| formula | case | theory | remark | C_Q(¹⁷O) [MHz] |
|---|---|---|---|---|
| low-density amorphous InGaZnO4 (4.75 g/cm³) | O atom (bonded to 1 Ga and 3 Zn at 1.85 to 2.18 Å), defect-free, melt-quenched sample 3 | HSE06 on r²SCAN geometries | such values missed their lab check; a learned potential made the glass | -3.28 |